Calculated properties

Q: What does DFT (r2SCAN) give for BeNi2Si (P21)?
A: The bulk modulus is 204 GPa.

Q: What does r2SCAN+rVV10 give for Ba5B3O9Br (Pnma)?
A: The net magnetization is 0.00 μB/atom.

Q: What does HSE06 (on a learned potential's structures, which DFT didn't relax again where its forces were small, with any size correction from that potential's own relaxations, and in HSE06's lattice) give for Al3GaO6 (Cm) (ion: Cu, by: interstitial, directions: 1)?
A: The Em (Cu_i, lowest-barrier path, HSE06) is 2.22 eV.

Task: estimate the DFT (r2SCAN) result for Cr4ZnTeS7 (R3m).
Answer: volume per atom 18.9 Å3/atom

Q: What does DFT (r2SCAN) give for the Ti2NaO3(0001) surface (P-3m1) (alternate slab termination)?
A: The surface formation energy is 1.16 J/m2.

Task: estimate the DFT (r2SCAN) result for the Ta2HfScBa4O12(11-26) surface (R-3m).
Answer: surface formation energy 1.38 J/m2

Task: estimate the DFT (r2SCAN) result for Sn2K6SiS9 (Pnma).
Answer: density 2.62 g/cc, energy above the convex hull of competing phases 47 meV per atom and E_coh per atom 3.49 eV per atom

Task: estimate the r2SCAN+rVV10, against HSE06's band edges result for the H_i defect in BeMgC (P4/nmm).
Answer: EC − ED 1.26 eV, EA − EV 0.92 eV, ionisation energy of the defect's deepest level with respect to the closer band edge 0.92 eV and formation energy of interstitial H⁺ with the Fermi level at the valence band maximum 1.26 eV

Q: What does hybrid DFT (HSE06) give for Al2ZrSn4O13 (P2/m)?
A: The volume per atom is 11.7 Å3/atom.

Q: What does DFT (r2SCAN) give for the (0001) surface of Mg6PdTi5Br36 (P321)?
A: The surface formation energy is 0.03 J/m2.

Q: What does DFT (r2SCAN) give for BiRh3Mn2 (P4/nmm)?
A: The net magnetization is 1.67 μB/atom.

Task: estimate the DFT (r2SCAN) result for Al3Ti4Si (I4/mmm).
Answer: net magnetization 0.00 μB/atom

Task: estimate the DFT (r2SCAN) result for Ba2PdSi (P21/m).
Answer: density 5.36 g/cc, energy above the convex hull of competing phases 29 meV per atom, E_coh per atom 3.81 eV per atom and N(EF) 0.21 per eV per atom

Q: What does DFT (r2SCAN) give for the (011) surface of TlBa2InO5 (Ima2)?
A: The surface formation energy is 0.94 J/m2.

Q: What does r2SCAN, with faces that a learned potential relaxed and DFT didn't give for Bi2RuHf2Na (P4/mmm)?
A: The nanoparticle formation energy ΔEf at a size of 5 nm, using slab models relaxed only with a machine-learned interatomic potential is -0.262 eV per atom.

Task: estimate the hybrid DFT (HSE06) result for BaSr2BiIBr2 (P4/mmm).
Answer: ΔEf -1.82 eV per atom

Q: What does r2SCAN+rVV10 give for MgBi2 (C2/m)?
A: The calculated band-gap energy is 0.00 eV.

Task: estimate the r2SCAN+rVV10 result for the Zn2GeSiP4(211) surface (I-4).
Answer: surface formation energy 1.18 J/m2

Q: What does r2SCAN+rVV10 give for InAsO4 (Pnma) (non-spin-polarized)?
A: The ΔEf is -1.64 eV per atom.
In experiments on InAsO4 (phase not stated), the formation enthalpy is -233.8 kcal/mol (298 K).

Q: What does r2SCAN+rVV10 give for CuAsSe (Pbcn)?
A: The ΔEf is -0.16 eV per atom.

Task: estimate the r2SCAN+rVV10 result for Ta2CS2 (P3m1).
Answer: sliding barrier ΔE_slide 2.19 meV/Å^2 and interlayer slip barrier (harder-to-shear interface if there are two) 2.19 meV/Å^2

Q: What does DFT (r2SCAN) give for Sn15MoGe31Si16N (P1)?
A: The shear modulus is 42 GPa and the Young's modulus is 105 GPa.

Q: What does DFT (r2SCAN) give for Ti2TaC2Sb2 (R-3m)?
A: The shear modulus is 25 GPa and the Young's modulus is 65 GPa.

Q: What does DFT (PBEsol) give for the Ni2MgLi2(10-11) surface (R-3m) (non-spin-polarized)?
A: The surface formation energy is 0.69 J/m2.